Computed values

Crystal, Symmetry, System, Theory, V/N [Å3/atom]
Pd3Zn, Pm-3m, -0.75% biaxial strain in the (001) plane, r2SCAN meta-GGA, 14
Al5As2N2Sb, R3m, -, DFT (PBEsol), 18
As2ScTi2Zr, I4mm, -, TM, 17
Cs2SiTe4Zn, I-42m, -, DFT (PBEsol), 35
AlBiO3, C2/m, -1% biaxial strain in the (001) plane, DFT (PBEsol), 12
NbTaZr, I4mm, -, PET-OMat-S (machine-learned potential), 20
In4NP3, Amm2, -, HSE12+SOC, 23
Hg3CdSe2Te2, R3m, -, PET-MAD-S 1.6 (machine-learned potential), 32
MoTe6V2, C2/m, -, r²SCAN+rVV10, 25
W2InSi3, P4mm, -, mBEEF, 15
strontium orthogermanate, I4/mmm, +0.5% biaxial strain in the (001) plane, PET-MAD-S 1.6 (machine-learned potential), 13
Cl5Rb2STa, I4mm, -, r2SCAN meta-GGA, 29